Computed values

[r2SCAN+rVV10//rev-vdW-DF2] O adatom on O-precovered (14.5 per nm²), Si-terminated tetragonal WSi2(112), surface cell area 1.24 nm² (remark: the same calculation in rev-vdW-DF2 missed its lab check on clean surfaces; the surface itself rearranges; the layer rearranges into a higher form than its reference, and a lower one may exist; the layer has a lower arrangement that the search missed; may include a further rebuilding of the surface): formation energy referenced to gas-phase H2O and H2 = -1.47 eV, change in E_ads with respect to the pristine surface (positive = less strongly bound) = -0.40 eV
[RPBE//rev-vdW-DF2] CH adsorbed on Ir(111) with an N precoverage of 3.9 nm⁻², surface cell area 1.03 nm² (remark: the same calculation in rev-vdW-DF2 missed its lab check on clean surfaces): formation energy referenced to gas-phase CH4 and H2 = 1.24 eV, change in E_ads with respect to the pristine surface (positive = less strongly bound) = 0.42 eV
[HSE06+D3(BJ)] an O vacancy near the interface of amorphous HfO2 on monolayer WSe2, 3.2 Å into the amorphous HfO2 from interface 1, at a site bonded to 3 Hf, Fermi level at the VBM of monolayer WSe2, against O2 molecules (remark: one site in one model; a nearby site is lower; a lower state of another sort isn't counted; the defect moves or rebonds away from this site; a lower structure may be missing; not checked against measurements): formation energy of the defect with charge q = +2 = 2.94 eV
[r2SCAN+rVV10//rev-vdW-DF2] single O atom on the Rh(111) surface bearing 1.9 CH3C5H4 per nm², surface cell area 1.57 nm² (remark: the same calculation in rev-vdW-DF2 missed its lab check on clean surfaces; the slab's lower magnetic state isn't used): formation energy referenced to gas-phase H2O and H2 = 0.21 eV
[RPBE//rev-vdW-DF2] CH2OH adsorbed on the (321) face of molybdenum already covered with 2.4 cyclopentadienyl ligands per square nanometer, surface cell area 1.67 nm² (remark: the same calculation in rev-vdW-DF2 missed its lab check on clean surfaces; the layer has a lower arrangement that the search missed): ΔE_f (vs. CH4(g), H2O(g), H2(g)) = 1.93 eV
[RPBE//rev-vdW-DF2] Al(CH3)2* on Al/Cu-terminated θ-CuAl2(101) (remark: the same calculation in rev-vdW-DF2 missed its lab check): energy of formation from Al(s), CH4(g) and H2(g) = 1.06 eV
[RPBE//rev-vdW-DF2] CC(O)CHC(CF2)O adsorbed on Al/Cu-terminated η2-CuAl (001) (b < c < a axis convention) (remark: the same calculation in rev-vdW-DF2 missed its lab check): ΔE_form (ref. CH4(g), H2O(g), HF(g), H2(g)) = 9.01 eV
[r2SCAN+rVV10//rev-vdW-DF2] Ru(CO) on Al-terminated RuAl(100) with 16.7 O atoms per nm² preadsorbed, surface cell area 1.07 nm² (remark: the same calculation in rev-vdW-DF2 missed its lab check on clean surfaces; the surface itself rearranges; the layer rearranges into a lower form than its reference; the layer has a lower arrangement that the search missed): ΔE_form (ref. Ru(s), CH4(g), H2O(g), H2(g)) = 3.10 eV